Calculated properties

[DFT (PBEsol)] Al1 Ga1 In2 P3 Sb1 (Cm), ε_biax = -2% in the (001) plane: ΔE vs. the undeformed cell = 6.106 meV/atom, average in-plane stress (tensile positive) = -2.021 GPa
[HSE06 hybrid DFT] Au1 Ca2 Cu1 P2 (P-6m2), ε_biax = -1% in the (10-10) plane: ΔE vs. the undeformed cell = 1.782 meV/atom, average in-plane stress (tensile positive) = -1.459 GPa
[DFT (PBEsol)] K2 Se3 Sn1 (P-1), ε_biax = -0.5% in the (001) plane: ΔE vs. the undeformed cell = 0.120 meV/atom, average in-plane stress (tensile positive) = -0.115 GPa
[PET-MAD-S 1.6 (machine-learned potential)] rhombohedral aluminum carbide, -3% (10-10) biaxial strain, out-of-plane dimension fixed: ΔE vs. the undeformed cell = 25.10 meV/atom, average in-plane stress (tensile positive) = -12.34 GPa